First-principles data

| compound | case | method | remark | result |
|---|---|---|---|---|
| bare Al(111) | ordered monolayer of the carboxylic acid C9H18O2 (R-COOH → RCOO* + ½ H2, R = octyl), 4.84 molecules per nm², 1 per cell | rev-vdW-DF2 | not checked against measurements; a thicker slab binds a little more weakly | monolayer formation energy per molecule from the uncoated substrate and the vapor (negative values favorable) -2.33 eV; SAM formation energy per area vs the unfunctionalized surface and gas-phase precursor (favorable when negative) -11.3 eV/nm² |
| pristine (0001) surface of hexagonal La2O3 | ordered monolayer of the thiol C6H6S (R-SH → RS* + H*, R = phenyl, H* on a surface anion), packing density 3.74 molecules/nm², 2 per supercell | rev-vdW-DF2 | not checked against measurements; includes a rearrangement of the surface | monolayer formation energy per molecule from the uncoated substrate and the vapor (negative values favorable) -1.74 eV; SAM formation energy per area vs the unfunctionalized surface and gas-phase precursor (favorable when negative) -6.5 eV/nm² |
| clean Pt(111) single-crystal surface | ordered monolayer of the carboxylic acid C12H24O3 (R-COOH → RCOO* + ½ H2, R = 11-hydroxyundecyl), packing density 3.75 molecules/nm², 1 per supercell | BEEF-vdW on rev-vdW-DF2 geometries | not checked against measurements | monolayer formation energy per molecule from the uncoated substrate and the vapor (negative values favorable) -0.70 eV; WF of the uncoated surface 5.92 eV |
| bare tetragonal SrTiO3(001), SrO-ended | ordered monolayer of the thiol C10H5F17S (R-SH → RS* + H*, R = 1H,1H,2H,2H-perfluorodecyl, H* on a surface anion), packing density 1.65 molecules/nm², 1 per supercell | optB88-vdW on rev-vdW-DF2 geometries | not checked against measurements | monolayer formation energy per molecule from the uncoated substrate and the vapor (negative values favorable) -2.82 eV |
| adsorbate-free NiAl(110) | ordered monolayer of the phosphonic acid C11H26NO3P (R-PO(OH)2 → RPO3H* + ½ H2, R = 11-aminoundecyl), packing density 3.46 molecules/nm², 2 per supercell | r2SCAN+rVV10 on rev-vdW-DF2 geometries | not checked against measurements | monolayer formation energy per molecule from the uncoated substrate and the vapor (negative values favorable) -3.20 eV; WF of the uncoated surface 4.87 eV |
| bare θ-TaN(0001), ending in Ta | ordered monolayer of the thiol C18H38S (R-SH → RS* + ½ H2, R = octadecyl), 3.84 molecules per nm², 2 per cell | optB88-vdW on rev-vdW-DF2 geometries | not checked against measurements; the uncoated surface has a lower, rebuilt form | monolayer formation energy per molecule from the uncoated substrate and the vapor (negative values favorable) -4.95 eV |
| clean Ru(10-10) single-crystal surface | ordered monolayer of the thiol C4H10S (R-SH → RS* + ½ H2, R = butyl), packing density 4.36 molecules/nm², 1 per supercell | BEEF-vdW on rev-vdW-DF2 geometries | not checked against measurements | monolayer formation energy per molecule from the uncoated substrate and the vapor (negative values favorable) -2.23 eV; WF of the uncoated surface 4.96 eV |
| bare wurtzite ZnO(10-10) | ordered monolayer of the thiol C12H10S (R-SH → RS* + H*, R = biphenyl-4-yl, H* on a surface anion), 2.39 molecules per nm², 2 per cell | r2SCAN+rVV10 on rev-vdW-DF2 geometries | not checked against measurements | monolayer formation energy per molecule from the uncoated substrate and the vapor (negative values favorable) -2.87 eV |
| bare GaN(10-10) | ordered monolayer of the phosphonic acid C6H6F9O3P (R-PO(OH)2 → RPO3H* + H*, R = 1H,1H,2H,2H-perfluorohexyl, H* on a surface anion), 2.03 molecules per nm², 1 per cell | rev-vdW-DF2 | not checked against measurements; protons moved, so the layer isn't quite the equation's product | monolayer formation energy per molecule from the uncoated substrate and the vapor (negative values favorable) -5.58 eV; SAM formation energy per area vs the unfunctionalized surface and gas-phase precursor (favorable when negative) -11.3 eV/nm² |
| adsorbate-free rutile-type SnO2(110) | ordered monolayer of the carboxylic acid C7H5F9O2 (R-COOH → RCOO* + H*, R = 1H,1H,2H,2H-perfluorohexyl, H* on a surface anion), packing density 2.33 molecules/nm², 1 per supercell | BEEF-vdW on rev-vdW-DF2 geometries | not checked against measurements; sensitive to the slab's thickness | monolayer formation energy per molecule from the uncoated substrate and the vapor (negative values favorable) -2.73 eV |
| bare Au(111) | ordered monolayer of the phosphonic acid C10H6F17O3P (R-PO(OH)2 → RPO3* + H2, R = 1H,1H,2H,2H-perfluorodecyl), 2.29 molecules per nm², 1 per cell | BEEF-vdW on rev-vdW-DF2 geometries | not checked against measurements; without the herringbone reconstruction | monolayer formation energy per molecule from the uncoated substrate and the vapor (negative values favorable) 0.85 eV; WF of the uncoated surface 5.38 eV |
| clean Ni(111) single-crystal surface | ordered monolayer of the thiol C11H25NS (R-SH → RS* + ½ H2, R = 11-aminoundecyl), packing density 3.85 molecules/nm², 1 per supercell | rev-vdW-DF2 | not checked against measurements | monolayer formation energy per molecule from the uncoated substrate and the vapor (negative values favorable) -2.60 eV; SAM formation energy per area vs the unfunctionalized surface and gas-phase precursor (favorable when negative) -10.0 eV/nm²; WF of the uncoated surface 5.37 eV |
| hydroxylated α-quartz SiO2(0001) (9.7 geminal silanols/nm²) | ordered monolayer of the silanetriol C7H10O3Si (O-H* + R-Si(OH)3 → O-Si(OH)2R* + H2O, R = benzyl), packing density 4.87 molecules/nm², 2 per supercell | optB88-vdW on rev-vdW-DF2 geometries | not checked against measurements; the silanes aren't cross-linked; includes a rearrangement of the surface | monolayer formation energy per molecule from the uncoated substrate and the vapor (negative values favorable) -0.99 eV |
| adsorbate-free AlN(10-10) | ordered monolayer of the phosphonic acid C2H7O3P (R-PO(OH)2 → RPO3H* + H*, R = ethyl, H* on a surface anion), packing density 4.32 molecules/nm², 2 per supercell | rev-vdW-DF2 | not checked against measurements; protons moved, so the layer isn't quite the equation's product; the molecules pull a cation off the surface, and may etch it | monolayer formation energy per molecule from the uncoated substrate and the vapor (negative values favorable) -5.75 eV; SAM formation energy per area vs the unfunctionalized surface and gas-phase precursor (favorable when negative) -24.8 eV/nm² |
| adsorbate-free RuAl(110) | ordered monolayer of the carboxylic acid C12H24O2 (R-COOH → RCOO* + ½ H2, R = undecyl), packing density 3.99 molecules/nm², 1 per supercell | rev-vdW-DF2 | not checked against measurements; r2SCAN+rVV10's magnetism here may be an artefact | monolayer formation energy per molecule from the uncoated substrate and the vapor (negative values favorable) -2.16 eV; SAM formation energy per area vs the unfunctionalized surface and gas-phase precursor (favorable when negative) -8.6 eV/nm²; WF of the uncoated surface 4.95 eV |
| clean Cu(110) single-crystal surface | ordered monolayer of the carboxylic acid C5H10O2 (R-COOH → RCOO* + ½ H2, R = butyl), packing density 4.46 molecules/nm², 2 per supercell | rev-vdW-DF2 | not checked against measurements; a thicker slab binds a little more weakly | monolayer formation energy per molecule from the uncoated substrate and the vapor (negative values favorable) -1.43 eV; SAM formation energy per area vs the unfunctionalized surface and gas-phase precursor (favorable when negative) -6.4 eV/nm² |
| clean W(110) single-crystal surface | ordered monolayer of C6H6O (R-OH → RO* + ½ H2, R = phenyl), packing density 4.04 molecules/nm², 2 per supercell | optB88-vdW on rev-vdW-DF2 geometries | not checked against measurements; a ring has leant over, and binds through its carbons | monolayer formation energy per molecule from the uncoated substrate and the vapor (negative values favorable) -2.21 eV |
| bare CoSi2(111), ending in a Si-Co-Si trilayer | ordered monolayer of the carboxylic acid C9H18O2 (R-COOH → RCOO* + ½ H2, R = octyl), 3.28 molecules per nm², 2 per cell | optB88-vdW on rev-vdW-DF2 geometries | not checked against measurements | monolayer formation energy per molecule from the uncoated substrate and the vapor (negative values favorable) -1.82 eV |
| clean Rh(111) single-crystal surface | ordered monolayer of the phosphonic acid C6H7O3P (R-PO(OH)2 → RPO3* + H2, R = phenyl), packing density 4.6 molecules/nm², 2 per supercell | BEEF-vdW on rev-vdW-DF2 geometries | not checked against measurements | monolayer formation energy per molecule from the uncoated substrate and the vapor (negative values favorable) -0.42 eV; WF of the uncoated surface 5.36 eV |
| adsorbate-free TiN(100) | ordered monolayer of the thiol C6HF5S (R-SH → RS* + ½ H2, R = pentafluorophenyl), packing density 3.2 molecules/nm², 2 per supercell | r2SCAN+rVV10 on rev-vdW-DF2 geometries | not checked against measurements | monolayer formation energy per molecule from the uncoated substrate and the vapor (negative values favorable) -1.93 eV; WF of the uncoated surface 2.79 eV |
| adsorbate-free rutile-type GeO2(110) | ordered monolayer of the thiol C10H5F17S (R-SH → RS* + H*, R = 1H,1H,2H,2H-perfluorodecyl, H* on a surface anion), packing density 2.8 molecules/nm², 1 per supercell | BEEF-vdW on rev-vdW-DF2 geometries | not checked against measurements; sensitive to the slab's thickness | monolayer formation energy per molecule from the uncoated substrate and the vapor (negative values favorable) -2.03 eV |
| bare monoclinic WO3(001) | ordered monolayer of the carboxylic acid C8H8O2 (R-COOH → RCOO* + H*, R = benzyl, H* on a surface anion), 1.84 molecules per nm², 1 per cell | rev-vdW-DF2 | not checked against measurements; protons moved, so the layer isn't quite the equation's product | monolayer formation energy per molecule from the uncoated substrate and the vapor (negative values favorable) -1.57 eV; SAM formation energy per area vs the unfunctionalized surface and gas-phase precursor (favorable when negative) -2.9 eV/nm² |
| clean Ag(111) single-crystal surface | ordered monolayer of the phosphonic acid C6H7O3P (R-PO(OH)2 → RPO3* + H2, R = phenyl), packing density 3.97 molecules/nm², 2 per supercell | BEEF-vdW on rev-vdW-DF2 geometries | not checked against measurements | monolayer formation energy per molecule from the uncoated substrate and the vapor (negative values favorable) 0.40 eV; WF of the uncoated surface 4.67 eV |
| bare RuO2(110) | ordered monolayer of the carboxylic acid C7H6O2 (R-COOH → RCOO* + H*, R = phenyl, H* on a surface anion), 5.1 molecules per nm², 2 per cell | r2SCAN+rVV10 on rev-vdW-DF2 geometries | not checked against measurements; r2SCAN+rVV10's magnetism here may be an artefact; not every molecule is bonded to the surface; protons moved, so the layer isn't quite the equation's product; without spin, though the layer may be magnetic | monolayer formation energy per molecule from the uncoated substrate and the vapor (negative values favorable) -2.28 eV |
| 4H-polytype SiC(0001) with every topmost Si atom bearing one OH | ordered monolayer of the silanetriol C11H26O4Si (O-H* + R-Si(OH)3 → O-Si(OH)2R* + H2O, R = 11-hydroxyundecyl), packing density 4.07 molecules/nm², 1 per supercell | r2SCAN+rVV10 on rev-vdW-DF2 geometries | not checked against measurements; on the hexagonally stacked one of this polytype's two terraces; the silanes aren't cross-linked | monolayer formation energy per molecule from the uncoated substrate and the vapor (negative values favorable) -1.42 eV |
| clean Co(0001) single-crystal surface | ordered monolayer of the alcohol C18H38O (R-OH → RO* + ½ H2, R = octadecyl), packing density 3.81 molecules/nm², 1 per supercell | optB88-vdW on rev-vdW-DF2 geometries | not checked against measurements | monolayer formation energy per molecule from the uncoated substrate and the vapor (negative values favorable) -2.91 eV |
| H-saturated diamond(111) with a single H bonded to each surface C atom | ordered monolayer of the alkene C8H8 (C-H* + R-CH=CH2 → C-CH2CH2R*, R = phenyl), packing density 4.56 molecules/nm², 2 per supercell | rev-vdW-DF2 | not checked against measurements | monolayer formation energy per molecule from the uncoated substrate and the vapor (negative values favorable) -0.65 eV; SAM formation energy per area vs the unfunctionalized surface and gas-phase precursor (favorable when negative) -3.0 eV/nm² |
| adsorbate-free rutile-type TiO2(110) | ordered monolayer of the sulfonic acid C4H10O3S (R-SO3H → RSO3* + H*, R = butyl, H* on a surface anion), packing density 3.49 molecules/nm², 2 per supercell | rev-vdW-DF2 | not checked against measurements; sensitive to the slab's thickness | monolayer formation energy per molecule from the uncoated substrate and the vapor (negative values favorable) -2.13 eV; SAM formation energy per area vs the unfunctionalized surface and gas-phase precursor (favorable when negative) -7.4 eV/nm² |
| adsorbate-free MgO(100) | ordered monolayer of the phosphonic acid C8H19O3P (R-PO(OH)2 → RPO3H* + H*, R = octyl, H* on a surface anion), packing density 3.79 molecules/nm², 1 per supercell | r2SCAN+rVV10 on rev-vdW-DF2 geometries | not checked against measurements | monolayer formation energy per molecule from the uncoated substrate and the vapor (negative values favorable) -3.08 eV |